DFT results

[r2SCAN+rVV10] (111) AuCs2H2 surface (I4/mmm): work function = 1.89 eV
[DFT (r2SCAN)] (221) GaNb3 surface (P4/mmm): work function = 4.48 eV
[DFT (r2SCAN)] ThTiN2 (Pmmn), (001) surface: work function = 2.13 eV
[DFT (r2SCAN)] (100) Pt2AcAs2 surface (Pnma): work function = 2.96 eV
[DFT (r2SCAN)] (100) GaCo2Dy6 surface (Immm): work function = 2.86 eV
[DFT (r2SCAN)] (221) Sn3Fe2Mn surface (Cmmm): work function = 4.24 eV
[DFT (r2SCAN)] (21-30) MoZr4C4N surface (P6_3/mmc): work function = 3.08 eV
[DFT (r2SCAN)] Re2Pt2N (P63/mmc), (0001) surface: work function = 5.75 eV
[DFT (r2SCAN)] (011) Sn2RhMg surface (P2_1/c): work function = 4.31 eV
[DFT (r2SCAN)] (010) TlZr surface (Cmcm): work function = 4.64 eV
[DFT (r2SCAN)] ScVRu2 (P4/mmm), (221) surface: work function = 3.61 eV
[DFT (r2SCAN)] Ca2Pd7Al (P4/mmm), (112) surface: work function = 3.65 eV